First-principles data

At the transition-state theory on optB88-vdW//r2SCAN+rVV10 level, the reaction O-H* + HfCp(NMe2)3 → O-Hf(C5H5)(NMe2)2* + HNMe2 (HfCp(NMe2)3 = (cyclopentadienyl)tris(dimethylamido)hafnium) at a full inhibitor layer of 1,2,4-triazole (bound by triazole + OH* → C2H2N3* + H2O; 3.4 per nm²) on non-crystalline SiO2 with 4.1 surface OH groups per square nanometer (cell footprint 1.45 nm², gas pressure set to 10 Pa) (remark: not checked against measurements; a spectator ligand has slipped on or left its metal; from a constrained structure, not a true saddle; one patch of a glass that a learned potential made; the slab has a lower form; with estimated vibrations) shows a log10 of the net turnover frequency in s⁻¹ at 150 °C, neglecting competing reactions of -14.4, a log10 of the net turnover frequency in s⁻¹ at 250 °C, neglecting competing reactions of -12.6 and a log10 of the net turnover frequency in s⁻¹ at 350 °C, neglecting competing reactions of -11.4.
According to ωB97M-V//r2SCAN+rVV10, hexafluorobutadiene adsorbed on Si(111), with one H on each top Si atom (molecular adsorbate, areal density 0.87 nm⁻²) (remark: not checked against measurements) has a ΔE_ads (negative means binding) of -0.33 eV.
At the r2SCAN-D4//ωB97X-D3(BJ) level, the gas-phase dissociative ionization e⁻ + TeMe(vinyl) → Te(vinyl) + CH3⁺ + 2 e⁻ (remark: not checked against measurements) shows a thermodynamic energy threshold E_thr at 0 K of 12.19 eV.
According to LAK on r2SCAN geometries, a Ga atom (bonded to 4 O at 1.87 to 1.93 Å) in In-Ga-Zn oxide (amorphous, 2:1:1 metal atomic ratio) (melt-quench model no. 3, without defects) (remark: such values missed their lab check; a learned potential made the glass) has a C_Q(⁷¹Ga) of 26.6 MHz.
According to ωB97M-V//ωB97X-D3(BJ), gaseous GeMe(OMe) (name: methoxo(methyl)germanium) (remark: not checked against measurements) has an ionisation energy (vertical) of 8.61 eV, an adiabatic ionization energy (AIE) of 8.25 eV, a vertical EA of 0.12 eV, an EA_ad of 0.33 eV and a vertical detachment energy of the anion of 0.47 eV.
At the ωB97M-V/SMD//B3LYP-D4 level, the TS1 structure for attack of H2SO4 on Si(OSiH3)2(OH)-OSiH3 (a molecular model of SiO2) leading to Si–O cleavage in water (3 further explicit waters, etchant at 1 mol/L, its parts already together, associative path; at this point: Si-O forms and H transfer) shows a WBI of the Si–O bond to the leaving group of 0.48, an IAO partial charge of the central Si of 1.87 e, an IAO-derived partial atomic charge on the O being displaced of -0.89 e and a WBI of the forming Si–O bond of 0.37.
According to rev-vdW-DF2, an adlayer of atomic P on Al/Rh-terminated RhAl(110) (1.01 nm² cell) has a work function at an adsorbate density of 1.0 nm⁻² of 5.14 eV, an average Bader charge per adsorbate at a coverage of 1.0 nm⁻² of -1.04 e, a work function at an adsorbate density of 4.0 nm⁻² of 5.32 eV, an average Bader charge per adsorbate at a coverage of 4.0 nm⁻² of -0.37 e, a work function at an adsorbate density of 5.9 nm⁻² of 5.18 eV and an average Bader charge per adsorbate at a coverage of 5.9 nm⁻² of -0.24 e.
At the scalar-relativistic PBE0 level, an isolated pair of neutral Ag atoms (lowest electronic state found, relative to the separate atoms) (remark: not checked against measurements) shows a V(r = 0.8 Å) of 601.4 eV, a V(r = 0.9 Å) of 373.4 eV, a V(r = 1 Å) of 241.2 eV, a V(r = 1.1 Å) of 157.5 eV, a V(r = 1.2 Å) of 103.4 eV and a V(r = 1.3 Å) of 67.94 eV.
According to PBEsol ΔSCF on r2SCAN geometries, phosphorus incorporated on the carbon sublattice paired with interstitial nitrogen in 4H-SiC (4H polytype, charge 0, on the C site with 4 Si at 1.88 to 1.90 Å, atom: N with 1 C at 1.44 Å and 3 Si at 1.65 to 2.06 Å, part of the defect) (remark: such values missed their lab check) has a N 1s BE shift referenced to the nitrogen-on-carbon defect with charge +1 of -2.44 eV.
At the HSE06 level, indium incorporated on the hafnium sublattice in monoclinic HfO2 (P2_1/c, #14) (charge 0, spin 1/2, about C1 symmetry, nucleus: O with 2 Hf at 2.07 to 2.11 Å, 1 O at 2.33 Å and 1 In at 2.49 Å, with the most spin) (remark: a lower, rearranged state exists) shows a PAW-sphere p spin population of the atom of 0.530 electrons.
According to CCSD(T)//PBE0-D3(BJ), the gas-phase reaction Ti(NMe2)4 + SiH4 → TiH(NMe2)3 + SiH3(NMe2) (remark: not checked against measurements) has a reaction enthalpy change, ΔH_rxn (298 K) of 59.9 kJ/mol.
At the r2SCAN+rVV10 level, a vdW heterobilayer (top layer SnSe2, bottom layer HfSe2, 0° twist, AbC BcA stacking) (stacking listed bottom to top, anions in uppercase, layers strained to a common in-plane lattice constant) (remark: not checked against measurements) shows an absolute Γ-point VBM position (referenced to the vacuum above) of -6.055 eV, a layer-projected weight of the valence band maximum (VBM) on layer 1 from the bottom of 98 %, a layer-projected weight of the valence band maximum (VBM) on layer 2 from the bottom of 2 %, a CB edge position (M point) vs. top vacuum level of -5.258 eV, a share of the CBM partial charge density in layer 1 from the bottom of 20 % and a share of the CBM partial charge density in layer 2 from the bottom of 80 %.
At the HSE06 level, wurtzite AlN alloyed with Hf at 4.17% of the metal sites and C at 4.17% of the non-metal sites (relaxed lattice parameters and positions (zero stress), one Al46Hf2C2N46 SQS, no configurational averaging) (remark: not checked against measurements) shows a lattice constant a of 3.141 Å and a c-axis lattice constant of 4.954 Å.
According to rev-vdW-DF2, the CHCCCH/Mo(110) adsorption system has a change in zero-point vibrational energy (ZPVE) upon adsorption of 0.01 eV, a net QTAIM charge on the adsorbate of -1.98 e, an adsorption-induced work function shift Δφ for a surface area of 1.12 nm² per adsorbate of -0.28 eV and a maximum harmonic vibrational wavenumber of the adsorbate of 2945 cm-1.
At the ωB97M-V//ωB97X-D3(BJ) level, gaseous WCp2 (name: bis(cyclopentadienyl)tungsten) (remark: the singlet is spin-contaminated, so the true gap is probably about twice this) shows a S–T gap E_singlet − E_triplet (without ZPVE) of 0.17 eV.
According to LC-ωPBE-D3(BJ)/SMD//B3LYP-D4, Ge–Ge bond cleavage in the SiGe cluster model Ge(SiH3)2(OH)-GeH3 by OH⁻ in aqueous solution (3 added explicit waters, c(etchant) = 1 mol/L, along the associative path) (remark: this method missed its lab check; ωB97M-V's barriers for Ge and SiGe are far above those from measured etch rates) has a ΔG‡ at 25 °C (maximum rise in G from the reactants or any prior minimum) of 110.8 kJ/mol and a lg(k/s⁻¹) per bond from Eyring theory at 25 °C and c(etchant) = 1 mol/L of -6.6.
At the HSE06 ΔSCF on r2SCAN+rVV10 geometries level, an O atom (in CHO2; bonded to C, and to In of the surface) of reacted HCOOH (split into CHO2 (on In and Zn) and H (on O)) on clean amorphous InGaZnO4 (surface coverage 0.86 nm⁻²) (remark: not checked against measurements; one small patch, and a learned potential made the glass; other products may be lower) shows a ΔBE(O 1s) vs. O bonded to C in HCOOH(g) of -0.63 eV.
According to ωB97X-D3(BJ), gaseous As(OH)3 (name: trihydroxyarsine) has a shortest As–O bond length (central atom to ligand) of 1.770 Å, a longest center-to-ligand As–O distance of 1.793 Å, a min ∠O-As-O of 92 deg and a widest angle at arsenic between two As–O bonds of 101 deg.
At the ωB97M-V/SMD//B3LYP-D4 level, the first transition state in the aqueous cleavage of the Ge-S bond of Ge(OH)3-SGeH3 (a cluster model of sulfur-passivated germanium) by water (3 further explicit waters, in pure water, associative path; at this point: Ge-O forms and 2 H transfers) shows a WBI of the Ge–S bond to the leaving group of 0.82, an IAO partial charge of the central Ge of 1.50 e, an IAO-derived partial atomic charge on the S being displaced of -0.51 e and a WBI of the forming Ge–O bond of 0.51.
According to r2SCAN+rVV10//rev-vdW-DF2, the CCHCHC(C)CCHO/Ru(0001) adsorption system (remark: the same calculation in rev-vdW-DF2 missed its lab check) has a formation energy relative to CH4(g), H2O(g) and H2(g) of 8.27 eV.
According to r2SCAN+rVV10, Fe-doped monoclinic Hf0.5Zr0.5O2 (P21/c) with Fe on 12.5% of cation sites and charge-compensating vacancies on 3.12% of O sites (relaxed lattice parameters and positions (zero stress), one Hf14Zr14Fe4O62 SQS, no configurational averaging) has a tr(ε^S)/3 (static, relative) of 18.9, a lowest principal low-frequency permittivity at constant strain, electronic plus ionic of 16.1, a second-largest principal static permittivity at constant strain of 19.3 and a largest principal static εr at constant strain of 21.2.
According to r2SCAN, HfO2 (Pca2₁) doped with Zr at 50% of the cation sublattice (fully relaxed (zero stress), one Hf16Zr16O64 SQS realization, single ferroelectric domain, Voigt axes 1 ∥ long lattice vector and 3 ∥ P counted from fluorite) (remark: not checked against measurements) has an elastic constant C11 of 374 GPa, an elastic constant C22 of 403 GPa, an elastic constant C33 of 395 GPa, an elastic constant C23 of 130 GPa, an elastic constant C13 of 108 GPa and an elastic constant C12 of 143 GPa.
According to r2SCAN, an O atom (bonded to 2 Ga and 1 Zn; 3.61 Å from the defect) at interstitial H (charge -1; as H on metal; nearest metals Zn at 1.6 Å, In at 2.3 Å, In at 2.6 Å, Ga at 3.4 Å and In at 3.6 Å) in In-Ga-Zn oxide (amorphous, 2:2:1 metal atomic ratio) (remark: not checked against measurements; a learned potential made the glass; usually not the lowest form at this charge; without the cell's charged background, about 0.2 eV higher per unit of positive charge; with the core hole its sign may differ) has an initial-state O 1s binding energy relative to the average for oxygen in the defect-free film of -0.06 eV and an initial-state O 1s core-level shift (CLS) from the same atom's binding energy in the pristine structure of 0.08 eV.
According to scalar-relativistic Hartree-Fock, an isolated neutral I–Pt atom pair (lowest state found, E(AB) − E(A) − E(B)) (remark: not checked against measurements) has a V(r = 0.9 Å) of 538.2 eV, a V(r = 1 Å) of 343.5 eV and a V(r = 1.1 Å) of 219.7 eV.
According to CCSD(T)//ωB97X-D3(BJ), the gas-phase dissociative electron attachment e⁻ + MoF(NH2) → MoF⁻ + NH2 (remark: not checked against measurements; a ground state's spin is unsure) has a thermodynamic energy threshold E_thr at 0 K of 2.62 eV.
According to optB88-vdW//rev-vdW-DF2, CH3C-covered Hf/N-terminated HfN(100) (1.03 nm² surface supercell) (remark: not checked against measurements; the program warned about an electronic state) has an average formation energy per adsorbate with respect to CH4 and H2 gases, 1.0 adsorbates/nm² of 2.72 eV, an average formation energy per adsorbate with respect to CH4 and H2 gases, 1.9 adsorbates/nm² of 2.69 eV, an average formation energy per adsorbate with respect to CH4 and H2 gases, 2.9 adsorbates/nm² of 2.67 eV, an average formation energy per adsorbate with respect to CH4 and H2 gases, 3.9 adsorbates/nm² of 2.66 eV, an average formation energy per adsorbate with respect to CH4 and H2 gases, 4.9 adsorbates/nm² of 2.70 eV and an average formation energy per adsorbate with respect to CH4 and H2 gases, 5.8 adsorbates/nm² of 2.73 eV.
At the PBE0-D3(BJ) level, the gas-phase reaction CH3C(CH2)NH2 → CH3CCH + NH3 (remark: not checked against measurements) shows a molar enthalpy of reaction at 298 K of 153.5 kJ/mol and an entropy change of the reaction at 298 K and 1 bar of 142 J/(mol K).
At the PBEsol on rescaled r2SCAN geometries level, cleavage along the (100) plane of Nb (Im-3m, #229) (cleaved between atomic layers spaced 1.65 Å apart) (remark: not checked against measurements) shows an ideal work of separation to form two surfaces relaxed with (1×1) periodicity of 5.24 J/m², a rigid W_sep (both faces together, unrelaxed) of 5.66 J/m² and a maximum traction under rigid separation (estimated at the r2SCAN peak-traction opening) of 30.3 GPa.
According to r2SCAN, an O atom (bonded to 3 In and 1 Zn; to 3 In without the defect; 3.87 Å from the defect) at interstitial H (charge +1; as a hydroxyl; nearest metals Zn at 2.4 Å, In at 2.6 Å, Ga at 2.6 Å, In at 2.8 Å and In at 3.1 Å) in In-Ga-Zn oxide (amorphous, 5:1:3 metal atomic ratio) (remark: not checked against measurements; a learned potential made the glass; without the cell's charged background, about 0.2 eV higher per unit of positive charge; with the core hole its sign may differ) has an initial-state O 1s binding energy relative to the average for oxygen in the defect-free film of 0.49 eV and an initial-state O 1s core-level shift (CLS) from the same atom's binding energy in the pristine structure of 0.50 eV.
At the r2SCAN + transition-state theory with a kT/h prefactor level, a Si dangling bond (backed by three Si) near the interface of Al2O3 on Si(001) (0.9 Å into the Si from interface 1, the upper (001) face of Si against Al2O3, total charge 0, reaction: Si• + HF → Si-F + H) (remark: one path at one site in one model; the released atom ends up bonded, not free; more than one step, with one saddle converged; not checked against measurements) shows a log10 kr (s⁻¹, ZPE-corrected, T = 125 °C) of 8.4 and a log10 kr (s⁻¹, ZPE-corrected, T = 400 °C) of 10.5.
At the transition-state theory on r2SCAN+rVV10 level, the reaction Al-O + H2O → Al-OH + H-O of one molecule with one Al-O bond in Al2O3 (amorphous) (attack at Al 5-fold coordinated by O, leaving O 3-fold coordinated by Al at 118° and 148° to the reacting bond, one 1.83 Å bond chosen for low TS and product energies) (remark: not checked against measurements; a learned potential made the glass; other bonds change too; may be several orders of magnitude too high; the search is unsure in glasses with a metal; includes a lasting rearrangement of the glass; no tunnelling or back reaction) shows a lg r at 25 °C (reaction frequency r per bond in s⁻¹, gas uptake equilibrated at 1 bar) of 11.4.
At the LAK with a full core hole on r2SCAN geometries level, an O atom (neighbours Zn at 1.96 Å (which has 4 O), In at 2.02 Å (5 O), In at 2.14 Å (6 O)) in amorphous In-Zn oxide (In:Zn = 1:1) (defect-free, quenched sample 1, 1 eV broadening, energy scale calibrated to ZnO's measured peak) (remark: not checked against measurements; a learned potential made the glass) shows a σ_peak (O K-edge absorption, 1st of 3 peaks) of 0.97 Mb, an O K-edge XANES peak height (absolute cross section, 2nd of 3 peaks) of 0.81 Mb and an O K-edge XANES peak cross-section (peak 3 of 3) of 0.55 Mb.